Relaxed structures from a DFT study of an As vacancy near the interface of pseudomorphic In0.5Al0.5As on In0.5Ga0.5As(001)

They can include metastable forms and reference structures, such as a clean host or a free molecule. Learned potentials proposed many of the starting structures, and made any amorphous part.

A periodic cell (Al48As191Ga48In96, charge +2, net moment 1 μB), relaxed in HSE06:
383
Lattice="11.8138 11.8138 0 -11.8138 11.8138 0 0 0 35.1779" pbc="T T T"
As -4.31 4.444 0.688
As 1.594 4.441 0.687
As -1.595 7.397 0.686
As 4.309 7.395 0.687
As -4.314 10.349 0.688
As 1.592 10.348 0.685
As 7.5 10.347 0.687
As -10.222 10.358 0.694
As -7.506 13.307 0.693
As -1.599 13.306 0.687
As 4.312 13.304 0.687
As 10.22 13.304 0.689
As -4.318 16.256 0.691
As 1.592 16.257 0.688
As -1.601 19.213 0.691
As 4.313 19.214 0.691
In -5.9 5.928 2.147
In 0.001 5.921 2.143
Ga 2.951 8.874 2.15
In -5.908 11.828 2.145
In -0.001 11.829 2.14
In 5.91 11.83 2.144
Ga 2.956 14.786 2.15
In -0.002 17.738 2.145
In 0.001 0.025 2.158
Ga -2.948 2.971 2.153
Ga 2.95 2.971 2.161
In 5.901 5.92 2.151
Ga -8.857 8.884 2.154
Ga -2.953 8.875 2.151
Ga 8.855 8.876 2.159
Ga -2.957 14.782 2.155
As -1.585 4.451 3.624
As 4.31 4.453 3.633
As -4.31 7.401 3.628
As 1.589 7.395 3.62
As -7.495 10.361 3.627
As -1.593 10.36 3.619
As 4.317 10.355 3.616
As 10.223 10.356 3.624
As -10.229 13.319 3.639
As -4.324 13.306 3.623
As 1.587 13.308 3.616
As 7.501 13.304 3.617
As -1.598 16.268 3.621
As 4.32 16.267 3.617
As -4.327 19.211 3.628
As 1.585 19.222 3.614
In 0.004 2.995 5.105
Ga -2.944 5.924 5.086
Ga 2.945 5.927 5.095
In -5.9 8.882 5.084
In -0.005 8.875 5.067
In 5.896 8.878 5.085
Ga -8.864 11.834 5.087
Ga -2.959 11.832 5.08
Ga 2.961 11.84 5.066
Ga 8.866 11.837 5.082
In -5.914 14.782 5.085
In -0.005 14.788 5.07
In 5.921 14.794 5.069
Ga -2.961 17.739 5.088
Ga 2.961 17.759 5.063
In -0.003 20.692 5.085
As 7.502 10.346 6.549
As 1.591 10.357 6.536
As -1.601 13.321 6.549
As 4.325 13.316 6.543
As 1.579 16.292 6.521
As -4.308 4.449 6.554
As 1.582 4.482 6.598
As -1.579 7.409 6.564
As 4.305 7.407 6.572
As -10.223 10.35 6.554
As -4.312 10.359 6.566
As -7.507 13.315 6.56
As 10.231 13.309 6.557
As -4.327 16.261 6.559
As -1.598 19.217 6.558
As 4.322 19.22 6.553
In 0.005 0.012 8.014
Ga -2.937 2.98 8.01
Ga 2.943 2.971 8.029
In -5.893 5.935 8.007
In 5.896 5.92 8.024
Ga -8.861 8.875 8.016
Ga -2.95 8.869 8.021
Ga 2.924 8.886 8.006
Ga 8.859 8.876 8.027
In -5.925 11.826 8.014
In -0.008 11.823 7.973
In 5.939 11.852 7.992
Ga -2.967 14.784 8.022
Ga 2.979 14.852 7.95
In -0.003 17.745 8.016
In 0.005 5.981 8.077
As 1.548 13.395 9.402
As -1.576 4.451 9.499
As 4.303 4.454 9.502
As -4.309 7.404 9.498
As -7.501 10.346 9.492
As 4.335 10.336 9.486
As 10.233 10.345 9.487
As -1.595 10.397 9.494
As -10.222 13.295 9.493
As -4.345 13.313 9.483
As 7.517 13.31 9.488
As -1.601 16.266 9.482
As 4.329 16.271 9.481
As -4.33 19.21 9.496
As 1.59 19.211 9.487
As 1.589 7.496 9.6
Ga 3.237 12.175 10.614
Ga -2.948 5.919 10.947
Ga -3.001 11.836 10.947
Ga 8.888 11.831 10.945
In 5.946 14.814 10.935
Ga 2.961 17.745 10.945
In -0.002 2.949 10.953
Ga 2.921 5.892 10.976
In -5.916 8.87 10.957
In 5.946 8.891 10.991
In -0.077 8.957 11.048
Ga -8.865 11.815 10.96
In -5.93 14.775 10.966
In -0.013 14.821 10.968
Ga -2.956 17.735 10.962
In 0.004 20.682 10.959
As -4.302 4.45 12.442
As 1.593 4.407 12.44
As 4.345 7.361 12.419
As -10.222 10.337 12.43
As -4.321 10.337 12.43
As 7.551 10.338 12.43
As -7.498 13.284 12.433
As -1.596 13.291 12.386
As 4.347 13.313 12.44
As 10.231 13.292 12.433
As -4.303 16.227 12.418
As 1.593 16.268 12.419
As -1.582 19.197 12.426
As 4.316 19.203 12.427
As -1.594 7.384 12.473
In -0.08 11.719 13.813
In -0.012 5.854 13.893
Ga -3 8.838 13.911
In -5.917 11.803 13.903
In 5.948 11.784 13.87
Ga -8.854 14.743 13.914
Ga -2.95 14.757 13.912
Ga 2.923 14.782 13.881
Ga 8.859 14.755 13.897
In -5.869 17.675 13.926
In -0.002 17.726 13.906
In 5.886 17.714 13.895
Ga -2.925 20.658 13.914
Ga 2.949 20.673 13.899
In 0.004 23.62 13.9
Ga 3.239 8.498 14.247
As 1.587 13.181 15.258
As -1.6 4.407 15.378
As 4.328 4.402 15.378
As -4.344 7.363 15.377
As -7.5 10.326 15.368
As -1.597 10.277 15.366
As 4.337 10.338 15.373
As 10.234 10.328 15.372
As -10.224 13.279 15.373
As -4.31 13.272 15.36
As 7.485 13.282 15.363
As -1.577 16.223 15.359
As 4.303 16.22 15.357
As -4.298 19.18 15.37
As 1.591 19.195 15.366
As 1.548 7.282 15.458
In -0.003 2.928 16.846
Ga -2.967 5.89 16.835
In -5.925 8.848 16.849
Ga -8.86 11.799 16.84
Ga -2.952 11.806 16.835
Ga 2.923 11.789 16.847
Ga 8.86 11.799 16.829
In 0.005 14.695 16.783
In 5.897 14.756 16.837
Ga -2.938 17.696 16.846
Ga 2.943 17.703 16.826
In 0.005 20.662 16.848
Ga 2.978 5.823 16.906
In 5.94 8.822 16.87
In -0.009 8.852 16.889
In -5.893 14.739 16.854
As -4.323 4.414 18.301
As 1.583 4.382 18.339
As -1.604 7.354 18.311
As 4.321 7.359 18.317
As -10.218 10.325 18.306
As -4.308 10.316 18.294
As 1.594 10.319 18.323
As 7.506 10.33 18.31
As -7.496 13.269 18.307
As -1.583 13.267 18.294
As 4.301 13.267 18.285
As 10.212 13.271 18.303
As -4.304 16.226 18.305
As 1.586 16.193 18.261
As -1.588 19.179 18.303
As 4.302 19.173 18.299
In -0.005 5.887 19.791
Al -2.958 8.843 19.772
Al 2.96 8.836 19.784
In -5.901 11.792 19.776
In -0.006 11.802 19.792
In 5.896 11.797 19.774
Al -8.852 14.731 19.789
Al -2.945 14.749 19.765
Al 2.945 14.746 19.756
Al 8.853 14.75 19.765
In -5.893 17.694 19.79
In 0.003 17.68 19.754
In 5.899 17.706 19.774
Al -2.949 20.652 19.77
Al 2.95 20.653 19.766
In -0.003 23.609 19.775
As -1.608 4.406 21.233
As 4.31 4.409 21.236
As -4.313 7.369 21.228
As 1.598 7.369 21.236
As -7.505 10.313 21.226
As -1.603 10.315 21.233
As 4.306 10.319 21.236
As 10.212 10.317 21.229
As -10.218 13.267 21.239
As -4.3 13.275 21.225
As 1.6 13.28 21.232
As 7.497 13.278 21.225
As -1.596 16.223 21.228
As 4.299 16.22 21.219
As -4.303 19.185 21.235
As 1.594 19.17 21.214
In -0.002 2.936 22.705
Al -2.958 5.893 22.697
Al 2.956 5.89 22.702
In -5.907 8.846 22.704
In -0.001 8.847 22.709
In 5.91 8.845 22.706
Al -8.857 11.791 22.698
Al -2.953 11.801 22.7
Al 2.951 11.801 22.701
Al 8.855 11.799 22.692
In -5.9 14.748 22.703
In 0.001 14.755 22.706
In 5.9 14.755 22.699
Al -2.948 17.704 22.698
Al 2.95 17.703 22.69
In 0.001 20.65 22.692
As -4.313 4.42 24.156
As 1.597 4.419 24.159
As -1.604 7.369 24.159
As 4.306 7.371 24.161
As -10.217 10.318 24.152
As -4.309 10.327 24.158
As 1.598 10.329 24.162
As 7.505 10.328 24.159
As -7.507 13.274 24.156
As -1.6 13.277 24.16
As 4.304 13.279 24.159
As 10.207 13.275 24.156
As -4.305 16.232 24.158
As 1.6 16.235 24.159
As -1.6 19.183 24.158
As 4.302 19.18 24.153
In 0 5.897 25.628
Al -2.954 8.852 25.625
Al 2.954 8.852 25.626
In -5.906 11.805 25.628
In 0 11.807 25.631
In 5.906 11.806 25.627
Al -8.86 14.755 25.622
Al -2.952 14.758 25.626
Al 2.953 14.76 25.625
Al 8.857 14.758 25.622
In -5.905 17.71 25.626
In 0.001 17.712 25.628
In 5.904 17.712 25.625
Al -2.952 20.665 25.623
Al 2.953 20.661 25.622
In 0 23.614 25.62
As -1.604 4.422 27.084
As 4.305 4.422 27.084
As -4.311 7.378 27.084
As 1.598 7.378 27.085
As -7.51 10.328 27.083
As -1.602 10.331 27.087
As 4.305 10.332 27.087
As 10.212 10.33 27.084
As -10.217 13.282 27.081
As -4.308 13.285 27.086
As 1.598 13.288 27.088
As 7.504 13.286 27.086
As -1.601 16.238 27.086
As 4.304 16.239 27.087
As -4.308 19.192 27.085
As 1.598 19.192 27.086
In 0 2.948 28.547
Al -2.954 5.904 28.549
Al 2.954 5.903 28.548
In 5.908 8.857 28.55
Al -8.861 11.809 28.547
Al 8.86 11.811 28.549
In -5.908 8.858 28.55
In 0 8.858 28.551
Al -2.954 11.812 28.551
Al 2.954 11.812 28.551
In -5.907 14.764 28.55
In 0 14.767 28.553
In 5.907 14.765 28.551
Al -2.953 17.718 28.55
Al 2.953 17.719 28.552
In 0 20.672 28.55
As -4.309 4.431 30.012
As 1.597 4.428 30.009
As -1.603 7.384 30.011
As 4.305 7.384 30.011
As -10.216 10.337 30.013
As -4.31 10.337 30.013
As 1.598 10.337 30.013
As 7.505 10.337 30.013
As -7.51 13.29 30.011
As -1.603 13.292 30.014
As 4.305 13.293 30.015
As 10.212 13.291 30.012
As -4.309 16.244 30.013
As 1.598 16.246 30.016
As -1.602 19.199 30.013
As 4.304 19.2 30.015
In 0 0.004 31.473
Al -2.953 2.957 31.476
Al 2.953 2.956 31.474
In -5.907 5.911 31.473
In 0 5.909 31.47
In 5.906 5.911 31.473
Al -8.861 8.866 31.478
Al -2.953 8.864 31.475
Al 2.954 8.863 31.475
Al 8.86 8.864 31.477
In -5.908 11.818 31.474
In 0.001 11.818 31.473
In 5.908 11.818 31.474
Al -2.955 14.771 31.477
Al 2.954 14.773 31.478
In 0 17.728 31.477
As -1.601 4.439 32.939
As 4.304 4.438 32.938
As -4.308 7.389 32.939
As 1.598 7.387 32.938
As -7.51 10.348 32.943
As -1.602 10.347 32.939
As 4.305 10.345 32.939
As 10.212 10.346 32.941
As -10.216 13.296 32.939
As -4.311 13.296 32.941
As 1.598 13.296 32.941
As 7.506 13.296 32.941
As -1.604 16.255 32.942
As 4.306 16.255 32.942
As -4.31 19.202 32.94
As 1.597 19.206 32.946
In 0.001 2.963 34.396
Al -2.952 5.917 34.401
Al 2.952 5.915 34.401
In -5.906 8.87 34.395
In 0 8.869 34.393
In 5.906 8.87 34.396
Al -8.861 11.828 34.405
Al -2.955 11.824 34.403
Al 2.954 11.824 34.402
Al 8.861 11.824 34.404
In -5.91 14.777 34.398
In 0 14.779 34.396
In 5.909 14.779 34.398
Al -2.956 17.731 34.406
Al 2.954 17.734 34.406
In 0 20.689 34.404

A periodic cell (Al48As191Ga48In96, charge +1), relaxed in HSE06:
383
Lattice="11.8138 11.8138 0 -11.8138 11.8138 0 0 0 35.1779" pbc="T T T"
As -4.309 4.446 0.696
As 1.593 4.447 0.694
As -1.596 7.399 0.692
As 4.31 7.397 0.692
As 1.592 10.35 0.691
As -10.221 10.364 0.705
As -4.315 10.352 0.695
As 7.501 10.35 0.693
As -7.508 13.311 0.701
As -1.599 13.305 0.694
As 4.312 13.303 0.692
As 10.221 13.307 0.696
As -4.32 16.26 0.698
As 1.593 16.257 0.694
As -1.6 19.213 0.699
As 4.313 19.215 0.698
In 0.003 0.035 2.174
Ga -2.945 2.975 2.166
Ga 2.949 2.978 2.173
In -5.897 5.93 2.159
In 0.001 5.928 2.155
In 5.899 5.924 2.163
Ga -8.856 8.887 2.166
Ga -2.953 8.878 2.163
Ga 2.951 8.875 2.16
Ga 8.855 8.878 2.17
In -5.909 11.832 2.156
In -0.002 11.828 2.152
In 5.91 11.83 2.155
Ga -2.958 14.783 2.164
Ga 2.956 14.784 2.16
In -0.001 17.735 2.156
As -1.584 4.458 3.636
As 4.304 4.462 3.645
As -4.31 7.405 3.639
As 1.588 7.403 3.632
As -7.492 10.363 3.64
As -1.594 10.361 3.63
As 4.315 10.357 3.626
As 10.225 10.359 3.632
As -4.325 13.309 3.632
As 1.588 13.306 3.625
As 7.502 13.307 3.625
As -1.596 16.265 3.63
As 4.322 16.266 3.624
As -4.33 19.217 3.639
As 1.587 19.222 3.621
As -10.232 13.334 3.656
In 0.01 3.02 5.134
Ga -2.939 5.935 5.105
Ga 2.939 5.937 5.116
In -5.891 8.89 5.105
In -0.003 8.883 5.09
In 5.888 8.88 5.104
Ga -8.864 11.842 5.098
Ga -2.961 11.834 5.096
Ga 2.955 11.835 5.086
Ga 8.869 11.842 5.093
In -5.917 14.787 5.094
In -0.005 14.782 5.085
In 5.922 14.796 5.083
Ga -2.962 17.74 5.096
Ga 2.963 17.758 5.075
In -0.001 20.693 5.096
As 1.582 16.29 6.529
As -4.307 4.454 6.563
As 1.568 4.522 6.638
As -1.578 7.419 6.584
As 4.291 7.421 6.595
As 7.504 10.349 6.558
As -10.22 10.352 6.561
As -4.302 10.361 6.588
As 1.587 10.364 6.561
As -7.512 13.324 6.57
As -1.6 13.317 6.562
As 4.325 13.316 6.55
As 10.234 13.317 6.566
As -4.331 16.268 6.564
As -1.595 19.214 6.564
As 4.324 19.22 6.56
In 0.009 0.018 8.024
Ga -2.928 2.993 8.023
Ga 2.939 2.99 8.039
In -5.89 5.94 8.024
In 5.889 5.925 8.031
Ga -8.858 8.876 8.026
Ga 8.861 8.875 8.033
In -5.924 11.833 8.024
In -0.04 11.801 8.013
In 5.942 11.858 8.003
Ga -2.974 14.785 8.027
Ga 2.975 14.845 7.965
In -0.004 17.738 8.027
In 0.015 6.048 8.147
Ga -2.926 8.887 8.062
Ga 2.897 8.881 8.055
As 1.54 13.39 9.407
As -1.573 4.467 9.511
As 4.29 4.476 9.514
As -4.309 7.409 9.505
As -7.498 10.347 9.498
As 4.339 10.343 9.492
As 10.237 10.346 9.491
As -10.223 13.306 9.5
As -4.348 13.319 9.489
As 7.524 13.316 9.493
As -1.599 16.257 9.488
As 4.329 16.268 9.486
As -4.327 19.21 9.5
As 1.592 19.206 9.491
As -1.558 10.35 9.561
As 1.53 7.599 9.702
Ga 3.22 12.165 10.63
Ga -2.971 11.848 10.938
Ga 8.894 11.836 10.949
In 5.956 14.822 10.941
In 0.004 2.967 10.964
Ga 2.898 5.942 10.967
Ga -2.922 5.957 10.965
In -5.906 8.878 10.972
In 5.947 8.895 10.993
Ga -8.863 11.821 10.961
In -5.936 14.786 10.963
In -0.04 14.787 10.99
Ga -2.956 17.727 10.962
Ga 2.956 17.733 10.956
In 0.007 20.679 10.962
In 0.098 9.257 11.351
As 1.592 4.434 12.444
As -4.29 4.465 12.44
As -1.554 7.45 12.427
As 4.356 7.361 12.424
As -10.22 10.338 12.43
As -4.303 10.338 12.43
As 7.558 10.338 12.43
As -1.553 13.224 12.432
As -7.498 13.289 12.434
As 4.355 13.312 12.435
As 10.236 13.299 12.435
As -4.289 16.211 12.419
As 1.592 16.242 12.416
As -1.577 19.189 12.424
As 4.315 19.2 12.426
In 0.097 11.418 13.51
In -0.041 5.888 13.87
Ga -2.972 8.827 13.921
In -11.807 11.81 13.898
In -5.906 11.797 13.888
In 5.947 11.779 13.867
Ga -2.921 14.718 13.893
Ga 2.899 14.733 13.892
Ga -8.858 14.756 13.903
Ga 8.857 14.762 13.897
In -5.857 17.666 13.919
In 0.005 17.708 13.896
In 5.878 17.703 13.896
Ga -2.919 20.654 13.91
Ga 2.951 20.669 13.898
Ga 3.223 8.507 14.23
As 1.53 13.078 15.158
As -1.558 10.323 15.299
As -1.572 16.206 15.348
As 4.289 16.198 15.345
As -1.6 4.416 15.371
As 4.33 4.405 15.374
As -4.349 7.358 15.37
As -7.498 10.328 15.361
As 4.339 10.329 15.368
As 10.237 10.328 15.368
As -10.222 13.285 15.368
As -4.308 13.267 15.353
As 7.485 13.281 15.359
As -4.289 19.173 15.366
As 1.591 19.186 15.359
As 1.54 7.286 15.452
In 0.015 14.629 16.715
In -0.005 2.937 16.834
Ga -2.976 5.89 16.829
In -5.924 8.842 16.838
In -0.039 8.873 16.849
Ga -8.858 11.801 16.83
Ga -2.926 11.788 16.794
Ga 2.897 11.793 16.8
Ga 8.861 11.801 16.822
In -5.889 14.735 16.838
In 5.888 14.75 16.831
Ga -2.928 17.682 16.833
Ga 2.939 17.685 16.817
In 0.008 20.658 16.839
Ga 2.975 5.829 16.891
In 5.942 8.816 16.859
As 1.574 16.153 18.223
As -4.327 4.407 18.296
As 1.585 4.385 18.331
As -1.605 7.358 18.298
As 4.321 7.358 18.31
As -10.216 10.323 18.299
As -4.297 10.313 18.272
As 1.591 10.31 18.299
As 7.508 10.326 18.302
As -7.493 13.27 18.3
As -1.582 13.257 18.275
As 4.286 13.254 18.264
As 10.213 13.275 18.297
As -4.301 16.22 18.297
As -1.584 19.172 18.294
As 4.297 19.165 18.289
Al -2.938 14.739 19.749
Al 2.94 14.736 19.737
In 0.01 17.655 19.724
In -0.006 5.893 19.774
Al -2.961 8.841 19.757
Al 2.954 8.839 19.766
In -5.891 11.785 19.753
In -0.003 11.792 19.768
In 5.888 11.794 19.755
Al -8.85 14.732 19.779
Al 8.85 14.749 19.758
In -5.89 17.692 19.776
In 5.896 17.702 19.764
Al -2.946 20.648 19.76
Al 2.95 20.648 19.755
In -0.001 23.61 19.763
As -1.608 4.41 21.224
As 4.312 4.409 21.23
As -4.315 7.367 21.221
As 1.598 7.369 21.228
As -7.503 10.313 21.213
As -1.604 10.313 21.223
As 4.304 10.317 21.227
As 10.214 10.317 21.221
As -10.217 13.268 21.232
As -4.299 13.271 21.215
As 1.598 13.272 21.221
As 7.492 13.272 21.215
As -1.595 16.217 21.217
As 4.293 16.213 21.207
As -4.301 19.183 21.228
As 1.592 19.156 21.197
In -0.002 2.94 22.693
Al -2.96 5.892 22.689
Al 2.956 5.892 22.692
In -5.91 8.844 22.692
In -0.002 8.847 22.696
In 5.91 8.845 22.694
Al -8.856 11.789 22.686
Al -2.953 11.797 22.689
Al 2.951 11.799 22.692
Al 8.855 11.798 22.683
In -5.897 14.745 22.691
In 0.002 14.748 22.693
In 5.898 14.751 22.686
Al -2.945 17.7 22.687
Al 2.949 17.697 22.68
In 0.003 20.642 22.675
As -4.316 4.417 24.148
As -10.217 10.313 24.141
As -7.506 13.274 24.148
As 10.208 13.276 24.148
As 4.3 19.178 24.146
As 1.598 4.419 24.152
As -1.605 7.369 24.153
As 4.307 7.371 24.155
As -4.31 10.324 24.152
As 1.597 10.326 24.156
As 7.506 10.326 24.153
As -1.601 13.275 24.154
As 4.303 13.277 24.155
As -4.303 16.23 24.151
As 1.598 16.23 24.153
As -1.598 19.181 24.151
In -0.001 5.898 25.62
Al -2.956 8.851 25.619
Al 2.955 8.852 25.62
In -5.907 11.803 25.621
In 0 11.804 25.624
In 5.907 11.805 25.621
Al -8.859 14.756 25.614
Al -2.951 14.756 25.62
Al 2.952 14.757 25.621
Al 8.857 14.757 25.615
In -5.902 17.709 25.618
In 0.002 17.709 25.621
In 5.902 17.71 25.618
Al -2.95 20.663 25.616
Al 2.952 20.659 25.615
In 0.001 23.612 25.608
As -1.604 4.423 27.079
As 4.306 4.422 27.079
As -4.313 7.377 27.081
As 1.598 7.378 27.082
As -7.511 10.327 27.079
As -1.604 10.33 27.084
As 4.306 10.331 27.084
As 10.214 10.33 27.08
As -10.217 13.281 27.074
As -4.309 13.284 27.083
As 1.598 13.285 27.086
As 7.505 13.285 27.082
As -1.6 16.236 27.084
As 4.304 16.237 27.085
As -4.306 19.191 27.081
As 1.598 19.19 27.084
In 0 2.948 28.542
Al -2.956 5.904 28.546
Al 2.955 5.904 28.545
In -5.91 8.857 28.548
In 0 8.857 28.548
In 5.91 8.857 28.548
Al -8.862 11.809 28.544
Al -2.955 11.811 28.549
Al 8.862 11.811 28.546
In -5.907 14.764 28.547
In 5.907 14.764 28.549
Al -2.952 17.718 28.549
In 0.001 20.671 28.548
Al 2.955 11.811 28.55
In 0.001 14.765 28.552
Al 2.952 17.718 28.551
As -4.309 4.431 30.013
As 1.597 4.429 30.007
As -1.604 7.384 30.011
As 4.306 7.384 30.01
As -10.216 10.338 30.013
As -4.312 10.337 30.013
As 1.598 10.337 30.013
As 7.508 10.337 30.013
As -7.51 13.291 30.009
As -1.603 13.291 30.015
As 4.306 13.292 30.015
As 10.213 13.292 30.011
As -4.309 16.244 30.012
As 1.597 16.245 30.018
As -1.6 19.199 30.014
As 4.303 19.199 30.016
In 0.001 0.005 31.476
Al -2.952 2.958 31.477
Al 2.953 2.958 31.474
In -5.907 5.911 31.477
In 0 5.91 31.472
In 5.908 5.911 31.475
Al -8.862 8.867 31.482
Al -2.955 8.864 31.477
Al 2.955 8.864 31.476
Al 8.863 8.865 31.48
In -5.91 11.819 31.476
In 0 11.817 31.476
In 5.91 11.818 31.476
Al -2.955 14.771 31.48
Al 2.955 14.772 31.481
In 0 17.727 31.482
As -1.601 4.44 32.941
As 4.304 4.439 32.941
As -4.31 7.39 32.943
As 1.598 7.389 32.939
As -7.511 10.35 32.947
As -1.604 10.346 32.942
As 4.307 10.345 32.941
As 10.214 10.347 32.946
As -10.216 13.299 32.942
As -4.313 13.297 32.945
As 1.598 13.295 32.944
As 7.507 13.297 32.944
As -1.604 16.254 32.946
As 4.306 16.254 32.947
As -4.308 19.203 32.943
As 1.596 19.208 32.951
In 0.002 2.967 34.403
Al -2.952 5.919 34.407
Al 2.953 5.918 34.406
In -5.907 8.873 34.403
In 0 8.87 34.399
In 5.908 8.87 34.403
Al -8.862 11.831 34.412
Al -2.956 11.824 34.408
Al 2.955 11.823 34.407
Al 8.863 11.826 34.411
In -5.911 14.779 34.406
In -0.001 14.777 34.404
In 5.911 14.78 34.406
Al -2.956 17.732 34.413
Al 2.955 17.734 34.413
In 0.001 20.692 34.416
